interstitial H near the interface of Al2O3 on cation-terminated In0.5Ga0.5As(001), 4.4 Å into the amorphous Al2O3 from interface 1, the upper cation-terminated (001) face of In0.5Ga0.5As against Al2O3, bonded to 1 O at charge +1, bonded to 1 Al at charge -1; r2SCAN meta-GGA (remark: one site in one model; shallow levels aren't counted; its depth differs with its charge); stable charge state for EF from EV to EC in In0.5Ga0.5As 1 e
near-interface H_i at the InP(001)/pseudomorphic In0.5Ga0.5As interface, 3.4 Å into InP from interface 1, bonded to 1 P in charge state +1 and to 1 In in charge state -1; HSE06 hybrid DFT (remark: one site in one model; shallow levels aren't counted; its depth differs with its charge); stable charge state for EF from EV to EC in In0.5Ga0.5As 1 e